Calculated properties

With PBEsol, we obtain for CuZr [Pm-3m] (-0.8% uniaxial strain along [110]) (remark: doubtful) a mean transverse strain of 0.301 %.